DFT results

Q: What does r2SCAN with HSE06 band edges give for V_O in BaMgO₇Si₂Sr [#4] (site 2a at 0.24 0.69 0.13, in the growth that favours it most) (remark: further charges may be stable)?
A: The formation energy with Fermi level at valence band top (charge +1) is -1.93 eV and the formation energy with Fermi level at valence band top (charge 0) is 1.18 eV.

Q: What does r2SCAN with HSE06 band edges give for N on O's site in Ba3Nb2O2(PO4)4 [P-1] (site 2i at 0.05 0.19 0.22)?
A: The unpaired electrons (charge +2) is 1, the unpaired electrons (charge +1) is 0.00, the unpaired electrons (charge 0) is 1 and the unpaired electrons (charge -1) is 0.00.